crystal; symmetry; system; observed; functional; remark; result
SbNbSe4; -; sheet, under an in-plane biaxial strain of +0.75%; -; RPBE; -; D(E) averaged from about 0.2 eV below to about 0.2 eV above E_F 0.215 states/eV per atom
SbTaS2Se2; P-6m2; uniaxial ε_[11-20] = +1%, ε_⊥ = 0; -; vdW-DF-C09; -; calculated band gap 0.00 eV
Cu2NiPb; Fm-3m; -; -; r2SCAN+rVV10; -; average volume per atom 14.2 Å^3/atom
ZnF2; Pnma; under 2.5 GPa pressure; ZnF2 (tetragonal, P42/mnm) at ambient pressure: density = 4.84 g/cm³; PBEsol; -; "ρ 5.194 g/cm3; mean NN distance 1.934 angstrom; min. NN distance for Zn 1.898 angstrom"
VTaC2; P-6m2; -; -; PBE; -; average volume per atom 12.1 Å^3/atom
ZrNb3C4; R-3m; -; -; PBEsol; -; "lattice constant a 3.182 angstrom; lattice parameter c 31.20 angstrom; ρ 7.613 g/cm3; mean NN distance 2.242 angstrom"
Ni4SiGe3; Cm; -2.4% uniaxial strain along [100]; -; optB88-vdW; -; D(E) averaged from about 0.2 eV below to about 0.2 eV above E_F 0.377 states/eV per atom
W3MoC4; Imm2; -; -; MACE-MPA-0 (machine-learned potential); -; B_0 459 GPa
Zn2SSe; P-4m2; biaxial ε_∥ = +3%, (001) plane; -; PBE; -; "lattice constant a 4.073 angstrom; lattice parameter c 5.394 angstrom; ρ 4.487 g/cm3; mean NN distance 2.423 angstrom; minimum first-shell distance around Se 2.482 angstrom; longest Se bond length in the first coordination shell 2.482 angstrom"
ZrTi4N5; I4/m; -4.5% uniaxial strain along [100], other dimensions held; -; PBEsol; -; "mean NN distance 2.029 angstrom; minimum first-shell distance around N 1.986 angstrom; longest N bond length in the first coordination shell 2.191 angstrom"
Cd4S2TeSe; P-4m2; -; -; PBE; doubtful: it includes the strain energy of another functional's geometry; ΔE_f -0.55 eV/atom
ScSi2NbO8; I-4m2; +3.6% biaxial strain in the (001) plane, other dimensions held; -; MACE-MPA-0 (machine-learned potential); -; "ΔE vs. the undeformed cell 30.08 meV per atom; direction-averaged in-plane stress σ_ip (positive for tension) 10.90 GPa"
Cd2SSe; P3m1; -; -; PBE; -; average volume per atom 28.1 Å^3/atom
LuRu3B2; P6/mmm; +3% biaxial strain in the (0001) plane, other dimensions held; -; PBEsol; -; "D(E) averaged from about 0.2 eV below to about 0.2 eV above E_F 0.669 states/eV per atom; ΔE vs. the undeformed cell 36.17 meV per atom; direction-averaged in-plane stress σ_ip (positive for tension) 14.84 GPa"
Al3As2Sb; P3m1; biaxial ε_∥ = -1%, (0001) plane; -; r2SCAN+D3(BJ); -; "directionally averaged hole effective mass (harmonic mean) 0.300 m₀; ΔE vs. the undeformed cell 2.521 meV per atom; direction-averaged in-plane stress σ_ip (positive for tension) -1.627 GPa"
HgIn5; P-6m2; -; -; PET-OMAD-S (machine-learned potential); without LO-TO splitting; top zone-centre optical mode 106 1/cm